Calculated properties

r2SCAN + Boltzmann transport with a constant relaxation time gives SrPtSi (#198) (r2SCAN structure) (remark: this method missed its lab check on Hall coefficients for a constant mean free path) an initial slope dρ_H/dB of the ordinary Hall resistivity at 295 K (negative if electron-like) of 11.8 ×10⁻¹⁰ m³/C. HSE06-D3//r2SCAN+rVV10 predicts that Ti(OtBu)4 adsorbed on hydroxylated α-Al2O3(0001), with 15.3 bridging OH per nm² (coverage 0.73 per nm², intact) (remark: not checked against measurements) has an adsorption energy (negative if bound) of -1.25 eV. transition-state theory on r2SCAN+rVV10 with PBEsol's prefactor predicts that a single W atom adsorbed at an A-type, square-microfaceted step of Ru(0001) (remark: this method missed its lab check on barriers; the adatom is metastable, as it's lower once it enters or rearranges the surface; the slab's magnetism may be an artefact; the prefactor is assumed, and may be tenfold off) has an exchange rate per path for step descent at 25 °C of 5.8e+06 s⁻¹, an exchange rate per path for step descent at 100 °C of 7.8e+07 s⁻¹, an exchange rate per path for step descent at 250 °C of 1.5e+09 s⁻¹ and an exchange rate per path for step descent at 400 °C of 7.8e+09 s⁻¹. r2SCAN+rVV10//rev-vdW-DF2 predicts that the reaction CH2CH* → C2H2* + H* on Al/Sc-terminated Al3Sc(111) (remark: not checked against measurements) has an energy change of the surface reaction, each species adsorbed on its own of -0.30 eV. detailed balance with unit sticking on rev-vdW-DF2 predicts that CH3(ads) on TiSi2(021) (C49 structure, Si termination, a < c < b) (remark: this method missed its lab check on binding energies) has a log10 of the thermal desorption rate constant k_des in s⁻¹ at 200 °C of -11.0, a log10 of the thermal desorption rate constant k_des in s⁻¹ at 300 °C of -6.2 and a log10 of the thermal desorption rate constant k_des in s⁻¹ at 400 °C of -2.9. r2SCAN on HSE06 geometries predicts that an aluminum-on-tin substitution in rutile tin dioxide (#136) (charge +1, spin 1, about C1 symmetry, nucleus: Sn with 6 O at 2.06 to 2.11 Å, 3.64 Å from the atom with the most spin, mean of 2 alike) has a net unpaired spin inside the atomic Voronoi polyhedron of -0.001 electrons. B3LYP-D4/C-PCM with no outer waters gives [Zn(H2NSO3)(H2O)5]+ in aqueous media (octahedral, singlet, ligand bound by 1 amide N; ligand, in any protonation state: sulfamate) a bond length from Zn to the ligand's amide N of 2.209 Å, a d_min(Zn–OH2) of 2.124 angstrom and a length of the longest zinc–water bond of 2.143 angstrom. a collision-limit estimate on ωB97M-V//PBE0-D3(BJ) with Lindemann falloff predicts that the gas-phase reaction CH2CHCHCCH2 → CH2CHCCCH2 + H (remark: not checked against measurements) has a log10(k_max / s⁻¹) at 300 °C in 100 Pa N2, with k_max an upper bound on the rate constant of -15.9.